LDA gives gadolinium-doped wurtzite Al$_{0.83}$Sc$_{0.17}$N (2.08% of cation sites) (zero stress, one Al$_{39}$Sc$_8$GdN$_{48}$ special quasirandom structure (SQS)) (remark: the same calculation in r2SCAN+rVV10 missed its lab check) a k_t² of 14.3 %. PBEsol + Boltzmann transport with a constant mean free path predicts that TaPt$_3$ in P2$_1$/m (crystal structure from r²SCAN, cell edges a, b, c in order of increasing length) (remark: the same calculation in r2SCAN missed its lab check; so anisotropic that a polycrystal's value can lie far from the mean) has a Hall carrier concentration n$_H$ at 295 K (from the magnitude of the mean R$_H$) of 1.06 ×10²² cm⁻³ and a μ$_H$/λ at 295 K (mean free path λ in nm) of 2.14 cm² V⁻¹ s⁻¹.